Calculated properties

formula & space group & functional & result \\
\hline
Au$_{3}$In$_{4}$ & I4/mmm & WC & density of states within about 0.2 eV of the Fermi level 0.290 states/eV per atom \\
delta-AuSn & P6$_{3}$/mmc & DFT (PBEsol) & density of states within about 0.2 eV of the Fermi level 0.317 states/eV per atom; mean Fermi velocity 11.41 10⁵ m/s \\